Relaxed structures from a DFT study of a free-standing (111) film of 5 cation layers cut from monoclinic (P21/c) Hf0.5Zr0.5O2; Hf and Zr in alternate planes, with 3 HCl taken up on each face per 49 Å² cell

They can include metastable forms, forms that only their symmetry keeps from distorting, and reference structures, such as a clean host or a free molecule. Many lattices were held, and may come from another functional. Learned potentials proposed many of the starting structures, and made any amorphous part.

A film (6 Cl, 6 H, 10 Hf, 40 O and 10 Zr atoms), relaxed in r2SCAN+rVV10:
72
Lattice="7.2949 0 0 -3.1298 6.7151 0 0 0 30.5" pbc="T T F"
Cl 4.838 0.946 6.986
Cl -0.107 3.585 7.398
Cl 3.913 4.443 7.354
H 1.657 5.378 7.773
H -1.768 5.813 7.777
H -0.305 1.725 8.078
O -1.147 6.159 8.45
O 1.648 5.399 8.747
O -0.226 1.146 8.88
O 3.471 2.085 9.312
Zr 5.069 0.704 9.432
Zr 1.737 1.138 9.606
Hf 3.243 4.149 9.691
Hf -0.199 4.643 9.667
O 1.302 3.234 10.155
O 5.234 4.17 10.215
O 0.107 6.538 10.557
O 3.04 5.954 10.7
O 5.562 1.657 11.234
O 1.137 0.96 11.549
O 3.286 3.397 11.754
O -0.146 4.37 11.922
Zr 5.266 3.386 12.27
Zr 1.404 2.959 12.399
Hf 6.511 0.214 12.464
Hf -0.471 6.447 12.626
O -2.381 5.512 12.946
O 1.509 6.523 13.119
O -0.471 2.166 13.374
O 2.404 1.484 13.657
O 1.87 3.961 14.109
O 4.679 3.237 14.338
O -0.401 5.56 14.551
O 3.46 6.661 14.726
Zr 1.574 5.699 15.146
Zr -2.329 5.212 15.178
Hf 6.243 2.015 15.404
Hf 2.836 2.539 15.369
O 4.33 1.087 15.8
O 0.918 2.163 15.969
O 3.116 4.501 16.24
O -1.359 3.732 16.466
O -1.795 6.265 16.864
O 0.974 5.52 17.196
O 6.342 1.065 17.336
O 2.875 2.282 17.586
Zr 0.985 1.298 17.938
Zr 4.41 0.832 18.042
Hf -0.904 4.816 18.112
Hf 2.499 4.359 18.301
O 0.614 3.368 18.64
O 4.465 4.463 18.769
O 2.517 0.097 19.023
O 2.179 6.087 19.388
O 4.995 1.941 19.565
O 0.521 1.227 20.096
O -0.791 4.627 20.253
O 2.542 3.494 20.369
Zr 4.563 3.606 20.774
Zr 0.557 3.188 20.909
Hf 5.961 0.47 21.015
Hf -1.152 6.572 21.001
O 4.338 5.702 21.214
O 3.877 0.643 21.523
O 6.094 2.436 21.683
H 3.922 0.599 22.496
Cl 1.476 1.627 22.839
Cl -0.155 4.933 22.928
O 4.024 3.661 22.974
H 3.635 4.523 23.252
Cl 2.738 6.528 23.45
H 4.814 3.513 23.514

A film (6 Cl, 6 H, 10 Hf, 40 O and 10 Zr atoms), relaxed in r2SCAN+rVV10:
72
Lattice="7.2949 0 0 -3.1298 6.7151 0 0 0 30.6" pbc="T T F"
Cl 4.811 0.985 7.022
Cl -0.126 3.628 7.42
Cl 3.89 4.473 7.386
H 1.637 5.41 7.805
H -1.802 5.84 7.815
H -0.327 1.793 8.121
O -1.181 6.187 8.488
O 1.627 5.433 8.779
O -0.25 1.204 8.916
O 3.447 2.115 9.356
Zr 5.051 0.735 9.464
Zr 1.713 1.168 9.641
Hf 3.223 4.182 9.725
Hf -0.22 4.672 9.697
O 1.283 3.27 10.188
O 5.218 4.181 10.244
O 0.087 6.561 10.588
O 3.044 5.998 10.716
O 5.52 1.675 11.282
O 1.12 0.993 11.583
O 3.261 3.465 11.795
O -0.172 4.392 11.962
Zr 5.246 3.41 12.302
Zr 1.388 2.989 12.434
Hf 6.493 0.234 12.5
Hf -0.486 6.475 12.657
O -2.393 5.544 12.983
O 1.504 6.506 13.144
O -0.488 2.177 13.407
O 2.433 1.526 13.656
O 1.811 3.959 14.172
O 4.669 3.263 14.375
O -0.427 5.648 14.603
O 3.439 6.672 14.786
Zr -2.334 5.227 15.22
Zr 1.557 5.714 15.186
Hf 6.224 2.039 15.436
Hf 2.826 2.532 15.402
O 4.336 1.103 15.829
O 0.923 2.09 15.982
O 3.111 4.479 16.271
O -1.28 3.783 16.457
O -1.902 6.217 16.969
O 0.973 5.563 17.237
O 6.289 1.229 17.437
O 2.874 2.234 17.63
Zr 0.974 1.282 17.962
Zr 4.428 0.809 18.122
Hf -0.898 4.768 18.19
Hf 2.537 4.334 18.318
O 0.649 3.382 18.656
O 4.526 4.288 18.803
O 2.498 0.036 19.053
O 2.308 6.068 19.338
O 4.778 1.745 19.907
O 0.398 1.179 20.056
O 2.569 3.545 20.345
O -0.803 4.503 20.435
Zr 0.713 3.094 20.948
Zr 4.559 3.573 20.916
Hf -1.231 6.579 20.97
Hf 5.87 0.302 21.141
O 4.328 5.648 21.279
O 0.748 6.527 21.651
O 6.152 2.289 21.863
O 1.699 1.527 22.141
H 0.824 6.001 22.485
H 2.319 1.865 22.819
H 6.138 2.302 22.837
Cl 0.588 4.122 23.233
Cl 3.876 3.279 23.267
Cl 6.057 0.027 23.578
